Task: estimate the r2SCAN ΔSCF on r2SCAN+rVV10 geometries result for a surface Al atom (bonded to 3 O, and to O of the adsorbate; 0.5 Å above the adsorbate-free surface's top heavy atom) beside intact adsorbed CF3COOH on bare α-Al2O3(0001) (coverage 0.73 per nm²) (remark: its lab check passed, but had no case like this; at best metastable, as a reacted form is lower; a bond of the surface opens).
Answer: core-level Al 2p3/2 binding-energy shift (relative to the substrate's own line) 0.00 eV, initial-state part of the Al 2p3/2 shift (relative to the substrate's own line) -0.46 eV and final-state (screening) part of the Al 2p3/2 shift (relative to the substrate's own line) 0.46 eV